First-principles data

hexagonal Ba₂Ag₂AsSb in P6̄m2, Si on the As site, 1 in every 4 substituted by MACE-MPA-0 (machine-learned potential) -> substitution energy 1.55 eV
TaNbMoP3 in Amm2, Hf substituting for Nb, 1 in 5 by HSE06 -> substitution energy -0.15 eV